{"formula": "asymmetric 27.8° grain boundary (2 -8 7)/(-10 4 1) (Σ13) in L12 Al3Sc", "xc": "r2SCAN + Landauer transport", "remark": "this method missed its lab check on pure metals' clean boundaries", "area-normalized resistance [fΩ m²]": 1.78, "mean probability of electron backscattering into the (2 -8 7) grain for incidence from that grain [%]": 50.1, "mean probability of electron backscattering into the (-10 4 1) grain for incidence from that grain [%]": 51.0, "Landauer conductance per unit cross-sectional area [×10¹⁵ S/m²]": 0.2833}
{"formula": "the reaction CH3CHCH* → CH3CCH* + H* on Al-terminated γ-TiAl(110)", "xc": "RPBE//rev-vdW-DF2", "remark": "the saddle is mainly another motion than the bond's breaking", "ETS − EIS, with the adsorbed reactant as initial state [eV]": 0.68}
{"formula": "Re_W–H_ad complex in free-standing monolayer 2H-WSe2", "xc": "rev-vdW-DF2", "remark": "the same atoms are lower as another defect; a lower bound, as the guest's own compounds aren't counted; not checked against measurements", "E_form (neutral, W-rich, Re ref. hcp Re, H ref. H2 gas) [eV]": 2.48, "E_form (neutral, Se-rich, Re ref. hcp Re, H ref. H2 gas) [eV]": 1.00}
{"formula": "the reaction HI* → H* + I* on Al/Ni-terminated NiAl(110) precovered with 4.3 I per nm²", "case": "0.94 nm² cell", "xc": "harmonic transition-state theory on r2SCAN+rVV10//rev-vdW-DF2", "remark": "the same calculation in rev-vdW-DF2 missed its lab check on clean surfaces' barriers", "log10 of the forward rate constant in s⁻¹ at 200 °C": 12.7, "log10 of the forward rate constant in s⁻¹ at 300 °C": 12.6, "log10 of the forward rate constant in s⁻¹ at 400 °C": 12.5, "log10 of the site-normalized backward rate constant in s⁻¹ at unit coverages, 300 °C": 2.8}
{"formula": "free-standing ZrO2 slab (parent phase: polar orthorhombic Pca21, orientation: (010), cation layers: 4)", "case": "polarization along c, fluorine substituted for oxygen 2:1 on both surfaces, 2 O replaced per surface per 27 Å² cell", "xc": "r2SCAN on r2SCAN+rVV10 geometries", "remark": "not checked against measurements", "energy of the uncleaved crystal above the bulk monoclinic phase (space group P21/c) [meV per cation]": 50.0}
{"formula": "4H-silicon carbide", "sg": "P6_3mc", "case": "Pt_Si, hexagonal Si site, spin moment 2 μB in charge state 0 and 3 μB in charge state -1", "xc": "HISS", "remark": "the spin is unsure; such barriers missed their lab check, and real ones can be far lower", "Eb,n (classical, CC diagram, q = 0 before capture) [eV]": 1.40, "Marcus barrier height for electron trapping at the defect with charge 0 [eV]": 1.62, "activation barrier for capture of a hole at charge -1, Marcus model [eV]": 1.93}
{"formula": "surface step CH3CH(CH)NC(CH3)N* + O* → CH3CH(C)NC(CH3)N* + OH* on the (0001) face of cobalt", "xc": "rev-vdW-DF2", "remark": "this method missed its lab check", "activation energy Ea (reference: reactants adsorbed separately) [eV]": 1.36}
{"formula": "YAl3N4", "sg": "Cm", "case": "Ru on Y's site, an ordered alloy", "xc": "HSE06 hybrid DFT", "remark": "a charge may not be stable; the carriers may be the host's own", "maximum stable charge state, q_max [e]": 3}